First-principles data

1. SnCd2Cu4SiS2Se6 (space group No. 8): GGA-PBEsol enthalpy of mixing ΔH_mix from the Cm end members Cu2CdSnSSe3 and Cu2CdSiSSe3 8.753 meV atom⁻¹